Relaxed structures from a DFT study of Ga on As's site at the As core of the perfect 60° dislocation in GaAs (F-43m)

They can include metastable forms and reference structures, such as a clean host or a free molecule. Learned potentials proposed many of the starting structures, and made any amorphous part.

The defect in the dipole's cell (As287Ga289), relaxed in r2SCAN:
576
Lattice="18.9511 -19.7375 -0.8986 22.6495 19.7375 0.508 0 0 16.0337" pbc="T T T"
As 24.811 -0.436 -0.23
Ga 18.232 -2.887 -0.073
As 15.963 -3.759 -0.026
As 22.996 -3.707 -0.006
Ga 25.305 -2.871 0.006
As 20.862 -6.991 0.144
Ga 23.168 -6.169 0.128
As 20.653 -16.861 0.218
Ga 23.032 -16.023 0.217
As 23.192 -13.554 0.238
As 25.605 -10.263 0.227
Ga 20.923 -9.452 0.213
As 27.956 -6.912 0.202
Ga 16.229 -6.194 0.183
As 30.338 -3.431 0.19
Ga 16.129 -16.043 0.274
As 16.279 -13.589 0.325
Ga 25.553 -12.753 0.254
Ga 18.581 -12.743 0.264
As 18.62 -10.287 0.255
Ga 27.952 -9.43 0.268
As 13.979 -7.058 0.349
Ga 30.301 -5.986 0.272
Ga 14.055 -9.485 0.367
Ga 11.57 -3.034 0.351
As 11.129 -0.649 0.386
As 11.788 -10.325 0.527
Ga 32.887 -2.74 0.501
Ga 9.466 -6.365 0.616
As 7.159 -7.059 0.744
As 40.438 -0.439 0.674
As 33.51 -0.322 0.744
Ga 35.923 0.436 0.702
As 9.418 -3.979 0.817
As 36.467 2.858 0.844
Ga 5.152 -2.854 0.927
Ga 32.139 3.955 1.017
Ga 34.45 7.013 0.972
As 5.71 -0.435 1.103
Ga 1.209 0.438 1.061
Ga 8.123 0.388 1.111
As 32.133 6.341 1.071
As 8.822 2.787 1.165
As 29.902 3.099 1.151
Ga 27.561 7.067 1.249
Ga 29.814 10.271 1.176
Ga 11.353 3.473 1.271
As 11.316 6.021 1.25
Ga 13.653 6.934 1.326
As 13.661 9.455 1.275
As 27.522 9.486 1.27
Ga 25.44 3.738 1.418
As 18.404 6.154 1.409
As 25.312 6.182 1.361
Ga 20.711 6.982 1.408
As 20.672 9.443 1.383
Ga 16.007 10.276 1.352
Ga 22.977 10.278 1.361
As 23.033 12.734 1.393
As 16.072 12.763 1.359
Ga 18.436 13.556 1.404
Ga 25.337 13.585 1.356
As 14.43 -0.533 1.524
As 16.245 2.841 1.46
As 23.204 2.857 1.506
Ga 18.549 3.689 1.491
As 18.64 16.018 1.466
As 25.494 16.037 1.454
Ga 21.019 16.861 1.475
As 21.346 -0.439 1.741
Ga 16.658 0.392 1.66
Ga 23.606 0.418 1.729
As 28.268 -0.361 1.777
Ga 21.748 -2.883 1.95
As 19.46 -3.715 1.961
Ga 14.903 -2.927 2.017
As 24.379 -6.969 2.15
Ga 19.676 -6.167 2.131
As 26.593 -3.654 2.055
Ga 28.943 -2.771 2.12
Ga 30.268 0.893 2.071
Ga 19.544 -16.026 2.23
Ga 22.041 -12.732 2.242
As 22.09 -10.266 2.221
Ga 24.418 -9.444 2.219
As 17.399 -7.01 2.189
Ga 26.708 -6.132 2.179
As 17.208 -16.889 2.265
As 19.712 -13.566 2.262
Ga 15.183 -12.736 2.34
As 29.119 -10.304 2.292
Ga 17.475 -9.458 2.258
As 31.48 -6.879 2.308
As 12.73 -3.865 2.312
As 15.196 -10.3 2.354
Ga 12.857 -6.277 2.384
Ga 10.637 -9.53 2.54
Ga 33.862 -6.12 2.459
As 34.029 -3.638 2.513
As 10.604 -7.13 2.591
Ga 36.475 -2.868 2.583
As 36.981 -0.438 2.696
Ga 39.364 0.414 2.689
Ga 6.075 -6.209 2.771
Ga 8.44 -3.088 2.848
Ga 32.572 0.719 2.791
As 6.145 -3.777 2.903
Ga 35.468 3.77 2.871
As 33.174 3.073 2.988
As 35.547 6.189 2.952
As 9.042 -0.716 3.109
As 2.274 -0.415 3.066
Ga 4.65 0.442 3.099
As 5.209 2.872 3.122
Ga 30.998 7.106 3.096
Ga 7.651 3.65 3.157
Ga 28.76 3.896 3.172
As 7.757 6.137 3.17
As 28.719 6.303 3.235
Ga 10.139 6.906 3.234
As 30.965 9.507 3.155
As 12.663 2.716 3.306
Ga 12.49 10.329 3.259
Ga 26.397 10.302 3.29
As 26.428 12.737 3.344
Ga 13.133 0.243 3.41
As 26.594 2.911 3.428
Ga 14.983 3.644 3.422
As 14.878 6.13 3.354
As 21.882 6.16 3.417
Ga 17.207 6.97 3.4
Ga 24.162 7.005 3.369
As 17.183 9.447 3.366
As 24.115 9.454 3.358
Ga 19.514 10.264 3.388
As 19.58 12.729 3.409
Ga 21.91 13.562 3.409
As 19.761 2.862 3.52
Ga 22.036 3.705 3.495
As 22.102 16.02 3.482
Ga 24.432 16.889 3.473
As 17.888 -0.441 3.705
Ga 20.147 0.415 3.706
Ga 27.036 0.495 3.728
As 24.813 -0.432 3.777
As 16.093 -3.754 4.03
As 22.986 -3.704 3.991
Ga 18.325 -2.877 3.966
Ga 25.299 -2.869 4.007
As 20.858 -6.986 4.147
Ga 23.165 -6.165 4.134
As 20.651 -16.861 4.23
Ga 23.029 -16.023 4.23
As 23.19 -13.554 4.249
As 25.602 -10.257 4.236
Ga 20.921 -9.447 4.219
As 27.954 -6.91 4.21
Ga 16.261 -6.195 4.201
As 30.334 -3.431 4.198
Ga 16.129 -16.04 4.281
As 16.279 -13.584 4.331
Ga 18.581 -12.74 4.271
Ga 25.549 -12.745 4.263
As 18.619 -10.282 4.26
Ga 27.951 -9.427 4.276
Ga 30.299 -5.985 4.28
Ga 11.642 -3.027 4.342
Ga 14.071 -9.494 4.376
As 14.013 -7.073 4.362
As 11.141 -0.653 4.39
As 11.788 -10.301 4.515
Ga 32.883 -2.741 4.508
Ga 9.475 -6.372 4.627
As 7.166 -7.054 4.746
As 40.438 -0.438 4.689
Ga 35.921 0.434 4.712
As 9.482 -3.988 4.776
As 33.505 -0.323 4.753
Ga 5.17 -2.854 4.934
As 36.47 2.854 4.853
Ga 32.14 3.962 5.022
Ga 34.447 7.031 4.97
As 5.714 -0.436 5.104
Ga 8.137 0.344 5.088
Ga 1.207 0.439 5.077
As 32.134 6.349 5.075
As 8.821 2.759 5.157
As 29.903 3.105 5.159
Ga 29.819 10.275 5.183
Ga 11.353 3.465 5.272
As 11.315 6.015 5.257
Ga 13.652 6.933 5.334
Ga 27.565 7.072 5.257
As 13.66 9.454 5.284
As 27.527 9.492 5.277
Ga 25.444 3.743 5.426
As 18.407 6.158 5.418
As 25.316 6.187 5.369
Ga 20.714 6.985 5.417
As 20.675 9.445 5.393
Ga 16.008 10.276 5.362
Ga 22.98 10.281 5.371
As 23.038 12.737 5.404
As 16.073 12.763 5.37
Ga 18.438 13.556 5.418
Ga 25.343 13.586 5.368
As 14.44 -0.533 5.532
As 16.251 2.843 5.467
As 23.208 2.863 5.515
Ga 18.553 3.693 5.499
As 18.644 16.019 5.487
As 25.511 16.038 5.461
Ga 21.027 16.86 5.508
As 21.355 -0.436 5.75
Ga 16.669 0.394 5.664
Ga 23.612 0.424 5.739
As 28.267 -0.356 5.786
As 19.509 -3.713 5.998
Ga 14.95 -2.92 6.019
Ga 21.783 -2.878 5.974
Ga 19.69 -6.167 6.147
As 26.587 -3.651 6.062
Ga 28.939 -2.769 6.127
Ga 30.267 0.898 6.081
Ga 19.541 -16.02 6.239
As 22.087 -10.26 6.229
Ga 24.416 -9.441 6.228
As 17.414 -7.012 6.209
As 24.377 -6.966 6.158
Ga 26.707 -6.129 6.187
As 17.206 -16.884 6.274
As 19.711 -13.56 6.27
Ga 22.039 -12.727 6.25
As 29.118 -10.304 6.299
Ga 17.482 -9.46 6.27
As 31.478 -6.879 6.316
As 12.787 -3.881 6.289
Ga 15.184 -12.736 6.35
As 15.201 -10.301 6.369
Ga 12.877 -6.291 6.385
Ga 10.646 -9.537 6.543
Ga 33.859 -6.121 6.468
As 34.022 -3.638 6.521
As 10.621 -7.139 6.594
Ga 36.464 -2.867 6.591
As 36.979 -0.438 6.705
Ga 39.361 0.42 6.699
Ga 6.093 -6.212 6.781
Ga 8.47 -3.077 6.802
Ga 32.572 0.725 6.8
As 6.181 -3.779 6.906
Ga 35.468 3.776 6.873
As 35.546 6.196 6.949
As 33.174 3.078 6.994
As 9.053 -0.71 7.114
As 2.285 -0.413 7.078
Ga 4.66 0.429 7.111
As 5.211 2.863 7.131
Ga 31 7.108 7.103
Ga 7.652 3.644 7.15
Ga 28.761 3.901 7.18
As 7.758 6.133 7.17
As 28.72 6.307 7.244
Ga 10.138 6.906 7.239
As 30.97 9.508 7.162
As 12.666 2.718 7.31
Ga 12.489 10.329 7.266
Ga 26.404 10.305 7.299
Ga 13.139 0.248 7.415
As 26.595 2.914 7.437
Ga 14.988 3.647 7.427
As 14.881 6.133 7.362
As 21.886 6.164 7.426
Ga 17.21 6.974 7.409
Ga 24.166 7.009 7.377
As 17.187 9.45 7.375
As 24.121 9.458 7.366
Ga 19.519 10.268 7.398
As 19.589 12.733 7.42
As 26.442 12.741 7.354
Ga 21.923 13.567 7.424
As 19.765 2.865 7.527
Ga 22.039 3.708 7.503
As 22.148 16.023 7.505
Ga 24.503 16.884 7.51
As 17.894 -0.438 7.713
Ga 20.153 0.418 7.713
Ga 27.036 0.497 7.738
As 24.814 -0.43 7.787
As 16.106 -3.751 8.045
As 22.997 -3.702 8.017
Ga 18.337 -2.874 7.983
Ga 25.306 -2.867 8.025
Ga 23.17 -6.164 8.147
As 20.65 -16.856 8.236
Ga 23.029 -16.02 8.234
As 25.603 -10.262 8.243
Ga 20.923 -9.447 8.232
As 20.864 -6.986 8.164
As 27.953 -6.911 8.217
Ga 16.264 -6.194 8.214
As 30.333 -3.431 8.205
Ga 16.128 -16.039 8.291
As 16.278 -13.585 8.343
As 23.19 -13.552 8.254
Ga 25.552 -12.753 8.27
Ga 18.58 -12.739 8.282
As 18.62 -10.283 8.274
Ga 27.951 -9.429 8.284
Ga 30.298 -5.985 8.288
Ga 11.693 -3.044 8.283
Ga 14.071 -9.49 8.388
As 14.013 -7.066 8.382
As 11.157 -0.678 8.384
As 11.794 -10.313 8.518
Ga 32.881 -2.739 8.516
Ga 9.497 -6.395 8.635
As 9.538 -4.005 8.709
As 40.437 -0.436 8.694
Ga 35.92 0.439 8.718
As 7.181 -7.057 8.757
As 33.508 -0.321 8.76
As 36.466 2.861 8.86
Ga 5.334 -2.882 9.012
Ga 32.14 3.962 9.03
Ga 34.451 7.023 8.974
As 5.733 -0.435 9.121
Ga 1.209 0.445 9.085
Ga 8.129 0.374 9.077
As 32.135 6.349 9.083
As 8.824 2.777 9.156
As 29.903 3.102 9.165
Ga 29.826 10.273 9.192
Ga 11.359 3.475 9.274
As 11.317 6.022 9.263
Ga 13.655 6.937 9.341
Ga 27.566 7.072 9.267
As 13.661 9.457 9.292
As 27.532 9.493 9.286
Ga 25.443 3.743 9.435
As 18.41 6.161 9.427
As 25.316 6.188 9.378
Ga 20.717 6.989 9.425
As 20.682 9.45 9.401
Ga 16.008 10.278 9.369
Ga 22.989 10.286 9.38
As 23.057 12.744 9.415
As 16.072 12.765 9.377
Ga 18.437 13.558 9.424
Ga 25.369 13.592 9.385
As 14.444 -0.525 9.538
As 16.254 2.849 9.475
As 23.207 2.862 9.524
Ga 18.556 3.696 9.506
As 18.639 16.02 9.488
As 25.619 16.04 9.501
Ga 21.018 16.863 9.502
Ga 16.673 0.4 9.669
Ga 23.611 0.422 9.748
As 21.352 -0.437 9.761
As 28.269 -0.358 9.794
As 19.492 -3.712 10.026
Ga 14.958 -2.909 10.026
Ga 21.772 -2.878 9.993
As 26.593 -3.653 10.074
Ga 28.942 -2.77 10.137
Ga 30.268 0.896 10.089
Ga 19.542 -16.021 10.248
As 22.09 -10.263 10.239
Ga 24.419 -9.444 10.237
As 17.411 -7.013 10.223
As 24.381 -6.969 10.168
Ga 19.688 -6.167 10.16
Ga 26.709 -6.131 10.197
As 17.206 -16.884 10.282
As 19.711 -13.562 10.28
Ga 22.04 -12.73 10.259
As 29.118 -10.306 10.307
Ga 17.478 -9.461 10.283
As 31.478 -6.879 10.324
As 12.785 -3.871 10.276
Ga 15.182 -12.736 10.361
As 15.197 -10.302 10.382
Ga 12.854 -6.295 10.403
Ga 10.648 -9.553 10.545
Ga 33.859 -6.12 10.475
As 34.022 -3.636 10.528
As 10.614 -7.165 10.611
Ga 36.464 -2.865 10.596
As 36.977 -0.435 10.712
Ga 39.361 0.42 10.706
Ga 6.139 -6.211 10.811
Ga 8.853 -3.051 10.839
Ga 32.572 0.723 10.806
Ga 35.466 3.779 10.884
As 6.456 -3.79 10.99
As 33.174 3.077 11.002
As 35.543 6.199 10.962
As 9.07 -0.623 11.112
As 2.288 -0.413 11.079
Ga 4.665 0.442 11.119
As 5.211 2.872 11.136
Ga 30.998 7.104 11.112
Ga 7.655 3.636 11.164
Ga 28.761 3.894 11.188
As 7.76 6.127 11.18
Ga 10.139 6.904 11.249
As 30.969 9.503 11.174
As 12.677 2.753 11.317
As 28.719 6.301 11.252
Ga 12.489 10.328 11.275
Ga 26.416 10.313 11.31
Ga 13.168 0.297 11.417
As 26.594 2.91 11.445
Ga 14.998 3.663 11.436
As 14.886 6.144 11.371
As 21.886 6.163 11.434
Ga 17.214 6.978 11.417
Ga 24.166 7.011 11.386
As 17.189 9.454 11.383
As 24.13 9.463 11.375
Ga 19.52 10.269 11.405
As 19.588 12.733 11.425
As 26.473 12.753 11.366
Ga 21.921 13.567 11.424
As 19.76 2.861 11.537
Ga 22.036 3.706 11.512
As 22.13 16.024 11.492
Ga 24.474 16.886 11.48
As 17.883 -0.44 11.724
Ga 20.146 0.413 11.723
Ga 27.037 0.495 11.746
As 24.814 -0.433 11.796
As 22.997 -3.705 12.026
Ga 18.295 -2.875 12.008
Ga 25.307 -2.869 12.034
As 16.048 -3.755 12.074
Ga 11.52 -2.879 12.077
As 20.653 -16.858 12.244
Ga 23.032 -16.021 12.244
Ga 20.923 -9.451 12.24
As 20.864 -6.99 12.173
As 27.955 -6.912 12.227
Ga 16.248 -6.197 12.222
Ga 23.171 -6.168 12.156
As 30.335 -3.431 12.215
Ga 16.128 -16.04 12.299
As 23.192 -13.553 12.263
Ga 25.554 -12.754 12.278
Ga 18.58 -12.741 12.291
As 18.62 -10.285 12.283
As 25.605 -10.264 12.251
Ga 27.952 -9.43 12.292
Ga 30.299 -5.986 12.297
As 16.278 -13.585 12.352
Ga 14.061 -9.493 12.4
As 13.998 -7.07 12.394
As 11.143 -0.522 12.389
As 11.782 -10.308 12.539
Ga 32.881 -2.74 12.525
Ga 9.49 -6.375 12.64
As 40.439 -0.437 12.699
Ga 35.919 0.44 12.727
As 7.184 -7.093 12.785
As 33.504 -0.321 12.769
Ga 5.259 -2.874 12.928
As 36.466 2.86 12.869
Ga 9.515 -4.062 13.049
Ga 32.14 3.959 13.039
Ga 34.447 7.027 12.989
As 5.726 -0.439 13.12
Ga 1.211 0.442 13.087
Ga 8.132 0.35 13.13
As 32.132 6.345 13.093
As 8.823 2.765 13.175
As 29.903 3.1 13.175
Ga 29.814 10.249 13.209
Ga 11.354 3.47 13.291
As 11.316 6.019 13.274
Ga 27.558 7.059 13.275
As 13.66 9.456 13.3
As 27.521 9.475 13.298
Ga 25.439 3.735 13.443
As 18.405 6.152 13.435
As 25.309 6.178 13.386
Ga 13.653 6.936 13.352
Ga 20.712 6.981 13.434
As 20.678 9.444 13.408
Ga 16.008 10.277 13.377
Ga 22.984 10.282 13.386
As 23.049 12.739 13.417
As 16.072 12.764 13.384
Ga 18.436 13.557 13.43
Ga 25.358 13.589 13.38
As 14.406 -0.522 13.547
As 16.24 2.832 13.485
As 23.203 2.856 13.532
Ga 18.546 3.683 13.517
As 18.639 16.02 13.492
As 25.569 16.039 13.453
Ga 21.019 16.862 13.503
Ga 16.653 0.376 13.683
As 21.349 -0.44 13.768
As 28.268 -0.359 13.804
Ga 23.607 0.418 13.756
As 19.487 -3.719 14.022
Ga 14.714 -2.945 13.973
Ga 21.767 -2.881 13.997
As 26.595 -3.654 14.083
Ga 28.944 -2.77 14.147
Ga 30.267 0.895 14.101
As 22.091 -10.265 14.247
Ga 24.42 -9.446 14.245
As 17.404 -7.014 14.228
As 24.382 -6.971 14.176
Ga 19.682 -6.173 14.165
Ga 26.71 -6.132 14.206
As 12.434 -3.899 14.228
As 17.207 -16.887 14.29
Ga 19.543 -16.024 14.255
As 19.712 -13.564 14.288
Ga 22.041 -12.731 14.267
As 29.119 -10.305 14.317
Ga 17.476 -9.462 14.289
As 31.479 -6.879 14.333
Ga 15.181 -12.737 14.37
As 15.195 -10.303 14.389
Ga 12.8 -6.305 14.395
Ga 33.86 -6.12 14.483
As 34.024 -3.637 14.536
Ga 10.633 -9.584 14.584
As 10.577 -7.204 14.629
Ga 36.465 -2.866 14.603
As 36.979 -0.436 14.719
Ga 39.362 0.417 14.711
Ga 6.089 -6.205 14.795
Ga 32.572 0.723 14.818
Ga 8.444 -3.03 14.899
Ga 35.466 3.777 14.894
As 6.155 -3.77 14.952
As 33.173 3.077 15.012
As 35.542 6.197 14.973
As 2.286 -0.415 15.085
Ga 4.663 0.436 15.123
As 5.214 2.868 15.144
Ga 30.991 7.086 15.125
As 9.013 -0.674 15.181
Ga 7.657 3.64 15.176
Ga 28.757 3.888 15.197
As 7.76 6.13 15.19
As 30.956 9.48 15.189
As 12.657 2.722 15.334
As 28.711 6.292 15.262
Ga 10.14 6.905 15.258
Ga 12.49 10.329 15.284
Ga 26.398 10.302 15.316
Ga 13.118 0.252 15.445
Ga 14.981 3.643 15.447
As 14.878 6.13 15.379
As 21.881 6.156 15.443
Ga 17.207 6.97 15.425
Ga 24.16 7.003 15.394
As 17.185 9.448 15.39
As 24.116 9.453 15.384
Ga 19.516 10.265 15.411
As 19.584 12.73 15.43
As 26.438 12.739 15.371
Ga 21.917 13.564 15.428
As 19.756 2.854 15.546
As 26.591 2.905 15.453
Ga 22.032 3.699 15.52
As 22.128 16.022 15.492
Ga 24.474 16.885 15.472
As 17.873 -0.442 15.731
Ga 20.14 0.405 15.73
Ga 27.033 0.491 15.755
